| formula | space group | case | method | average κL (r2SCAN, 300 K) [W m⁻¹ K⁻¹] | minimum over directions of the lattice thermal conductivity κl at 300 K from r2SCAN Boltzmann transport [W m⁻¹ K⁻¹] | highest-to-lowest directional ratio of lattice thermal conductivity κl at 300 K obtained by solving the BTE with r2SCAN force constants | average phonon linewidth-to-frequency ratio at 300 K from the Boltzmann transport equation with r2SCAN [%] | r2SCAN BTE coherent share of κ_lat at 300 K [%] |
|---|---|---|---|---|---|---|---|---|
| GaO6Rh3 | R3 | temperature: 300 | Boltzmann equation in r²SCAN | 30.8 | 29.47 | 1.07 | 0.70 | 1.00 |